DFT results

We ran DFT-r2SCAN on K2LiAgPbO4 (Cm) and found that its electron effective mass m* is 0.40 m_e.